Computed values

## InGaZnO₄ (amorphous, low density, 4.75 g/cm³), O atom (bonded to 1 In and 3 Ga; 3.70 Å from the defect) at an O vacancy (charge +2; the missing O was bonded to 1 In, 1 Ga and 2 Zn; nearest metals Zn at 2.0 Å, Ga at 2.1 Å, Zn at 2.1 Å, In at 2.9 Å and Zn at 3.1 Å)
r2SCAN results
remark: not checked against measurements; a learned potential made the glass; without the cell's charged background, about 0.2 eV higher per unit of positive charge; with the core hole its sign may differ
initial-state O 1s binding-energy shift (relative to its element's mean in the defect-free film): 1.08 eV
initial-state O 1s binding-energy shift (relative to the same atom without the defect): 0.30 eV